Computed values

Crystal, System, Functional, Remark, Initial-state In 1s binding-energy shift (relative to its element's mean in the defect-free film) [eV], Initial-state In 1s binding-energy shift (relative to the same atom without the defect) [eV]
low-density amorphous InGaZnO4 (5.53 g/cm³), "In atom (bonded to 6 O; 2.89 Å from the defect) at an O vacancy holding one H (charge +1; as H on metal; the missing O was bonded to 2 In, 1 Ga and 1 Zn; nearest metals Ga at 1.7 Å, Zn at 2.0 Å, In at 2.6 Å, In at 2.9 Å and Ga at 3.2 Å)", r2SCAN meta-GGA, "not checked against measurements; a learned potential made the glass; without the cell's charged background, about 0.2 eV higher per unit of positive charge; with the core hole its sign may differ", 0.03, -0.15